Computed values

Task: estimate the DFT-HSE06 result for neutral v_O (next to 2 Sn) in AlBa3O9Sn2 in P-3m1 (30-atom cell).
Answer: density of electronic states g(E) within roughly 0.4 eV on either side of the Fermi level 0.000 states/eV per atom

Q: What does DFT-r2SCAN give for the (10-10) surface of La3Pt2NiSn3 in P-62m (19.7 Å film)?
A: The density of electronic states g(E) within roughly 0.2 eV on either side of the Fermi level is 0.407 states/eV per atom.

Q: What does SCAN give for N substituting for C (site 2 of 5) in SnSi4C5 in Cm (1 in 15) (remark: doubtful: it includes the strain energy of another functional's geometry)?
A: The substitutional energy is -0.2 eV.

Task: estimate the DFT-r2SCAN result for a (110) slab of CdS2Zn in Pmc21 (10.2 Å film).
Answer: calculated Eg (direct) 2.223 eV